Computed values

| compound | symmetry | functional | density [g cm⁻³] | ⟨d_NN⟩ [Å] | a-axis lattice constant [Å] | c [Å] | avg. NN distance at the Ca site (6 neighbors) [Å] |
|---|---|---|---|---|---|---|---|
| K2CaF4 (potassium calcium fluoride) | I4/mmm, tetragonal | PBEsol | 2.515 | 2.289 | 4.381 | 13.37 | 2.201 |